- tetragonal ordered CdS0.2Se0.8 (I-4), neutral Se interstitial, 30-atom cell, from the pure elements: DFT-HSE06 (remark: doubtful: it includes the strain energy of another functional's geometry) E_f 1.70 eV